GaAlSb2 (R3m) was studied in PET-OMAD-S (machine-learned potential), where its arithmetic mean of the Voigt and Reuss shear moduli equals 27.72 GPa, its VRH Young's modulus equals 69.73 GPa, its elastic stiffness coefficient c$_{11}$ equals 90.13 GPa, its elastic stiffness coefficient c$_{12}$ equals 29.50 GPa, its elastic stiffness coefficient c$_{13}$ equals 23.82 GPa and its elastic stiffness coefficient c$_{33}$ equals 97.52 GPa.